{"compound": "thermal ALD of RuSi on Ru/Si-terminated CsCl-type RuSi(110) from RuCp2, then SiCl4, then H2", "system": "doses: 10 Pa for 2 s then 100 Pa for 10 s then 100 Pa for 10 s, with 5 s purges", "method": "a mean-field microkinetic model on rev-vdW-DF2 (worse than guessing on published processes)", "remark": "this model missed its lab check; growth from the precursor alone may be false; the model has no sink for the precursor's carbon, so any that stays limits growth; rests on which adsorbates are assumed to crowd each other; the precursor may go on decomposing, so the real window may end far lower; the film may be impure", "lower limit of the ALD temperature window (scanned from 50 to 400 °C) [°C]": 375}